First-principles data

Electron carriers in Ba2Ge5N8 (Pmn21, No. 31) was studied in r²SCAN + SOC, where its Seebeck coefficient at 600 K and a carrier concentration of 1e+18 cm⁻³ equals -426 μV K⁻¹, its Seebeck coefficient at 600 K and a carrier concentration of 1e+19 cm⁻³ equals -234 μV K⁻¹ and its Seebeck coefficient at 600 K and a carrier concentration of 1e+20 cm⁻³ equals -83 μV K⁻¹.